First-principles data

Formula & Case & Theory & Remark & Zn 2p3/2 final-state shift vs. the substrate line [eV] \\
\hline
hydroxyl-terminated wurtzite ZnO(0001) with bridging OH at a surface density of 5.6 nm⁻² & surface Zn atom (bonded to 3 O, and to F of the adsorbate; 1.4 Å below the adsorbate-free surface's top heavy atom) beside reacted ClF3 (split into ClF2 (on O and Zn) and F (on Zn)), adsorbate coverage of 0.92 per nm² & r2SCAN ΔSCF on r2SCAN+rVV10 geometries & its lab check passed, but had no case like this; the slab has an unscreened polarization field; other products may be lower & 0.27 \\